Computed values

| Formula | System | Theory | Remark | Shortest Ni-Al bond distance [Å] | Longest Ni–Al bond [Å] | Lower end of the Ni–Ni bond-length range [Å] | Largest bonded Ni–Ni distance [Å] | Ni–Cl(ads) bond length [Å] |
|---|---|---|---|---|---|---|---|---|
| bare NiAl (110) substrate | surface Ni atom (bonded to 5 Al and 4 Ni, and to Cl of the adsorbate; 0.2 Å below the adsorbate-free surface's top heavy atom; one of 2 alike) beside reacted ClF3 (split into Cl (on Al and Ni) and 3 × F (on Al)), surface concentration Γ = 1.08 nm⁻² | r²SCAN+rVV10 | other products may be lower | 2.37 | 2.57 | 2.69 | 2.91 | 2.38 |